Calculated properties

Mo$_{3}$Ge in Pm$\bar{3}$n, cubic (in the V$_{3}$Ge lattice) was studied in PBEsol (remark: doubtful), where its DOS near E$_{F}$ (about ±0.2 eV) equals 0.356 states/eV per atom.